Simulation summary

According to DFT (r2SCAN), CaZnO₂ (space group P6̄m2, hexagonal) has a bulk modulus B of 115 GPa. At the DFT (LDA) level, ZrPCl (space group P3m1, trigonal) shows a bulk modulus B of 36 GPa.